{"compound": "gas-phase protolysis Ir(C2H4)2Cp + N2H4 → Ir(NH2NH)(C2H4)2 + CpH", "method": "PW6B95-D3(BJ)//ωB97X-D3(BJ)", "remark": "the same calculation in ωB97M-V missed its lab check on activation energies", "enthalpy barrier at 298 K with respect to the free reactants on the singlet potential energy surface [kJ/mol]": 143.6}